First-principles data

Within HSE06, PtLiBr4 (space group P2_1/c, #14) is found to have a magnitude of the largest Pt magnetic moment within atomic spheres of 0.52 Bohr magnetons and a magnitude of the largest Br magnetic moment within atomic spheres of 0.15 Bohr magnetons.

Within HSE06, Na2CeSnSe4 (space group P2/m) is found to have a magnitude of the largest Ce magnetic moment within atomic spheres of 1.00 Bohr magnetons.

ReCs2O2Cl4 (space group I4/mmm, #139) was studied in HSE06, where its magnitude of the largest Re magnetic moment within atomic spheres equals 0.39 Bohr magnetons.

MoCuRbCl6 (space group C2, #5) was studied in HSE06, where its magnitude of the largest Mo magnetic moment within atomic spheres equals 2.05 Bohr magnetons and its magnitude of the largest Cu magnetic moment within atomic spheres equals 0.66 Bohr magnetons.

Within HSE06, CrMgP2O7 (space group C2, #5) is found to have a magnitude of the largest Cr magnetic moment within atomic spheres of 3.22 Bohr magnetons.

Within HSE06, RhNi3Li2O8 (space group C2/m, #12) is found to have a magnitude of the largest Ni magnetic moment within atomic spheres of 1.61 Bohr magnetons and a magnitude of the largest Rh magnetic moment within atomic spheres of 0.52 Bohr magnetons.

Within HSE06, NiOHCl (space group R3m, #160) is found to have a magnitude of the largest Ni magnetic moment within atomic spheres of 1.70 Bohr magnetons and a magnitude of the largest Cl magnetic moment within atomic spheres of 0.12 Bohr magnetons.

MgFe2(PO4)2 (space group P1) was studied in HSE06, where its magnitude of the largest Fe magnetic moment within atomic spheres equals 3.46 Bohr magnetons.